According to r2SCAN+U+rVV10, CsCoCl3 [P63/mmc] (at 300 K) has a lattice thermal conductivity within one 100 nm grain (a) of 0.73 W/(m K), a lattice thermal conductivity within one 100 nm grain (b) of 0.73 W/(m K) and a lattice thermal conductivity within one 100 nm grain (c) of 2.7 W/(m K). According to HSE06 with spin–orbit coupling, electrons in CuAsS2 [Pnma] has a Seebeck coefficient at 900 K (doping 1e+18 per cm³) of -649 μV/K, a Seebeck coefficient at 900 K (doping 1e+19 per cm³) of -483 μV/K, a Seebeck coefficient at 900 K (doping 1e+20 per cm³) of -284 μV/K and a Seebeck coefficient at 900 K (doping 1e+21 per cm³) of -79 μV/K. At the r²SCAN level, Y6MgSi2S14 [P3] shows an elastic constant (C15) of -1.6 GPa. At the r2SCAN+U level, BaNd2NiO5 [Immm] shows a rms displacement at 298 K (Ba, a) of 0.157 Å, a rms displacement at 298 K (Ba, b) of 0.101 Å, a rms displacement at 298 K (Ba, c) of 0.089 Å, a rms displacement at 298 K (Nd, a) of 0.065 Å, a rms displacement at 298 K (Nd, b) of 0.064 Å and a rms displacement at 298 K (Nd, c) of 0.061 Å.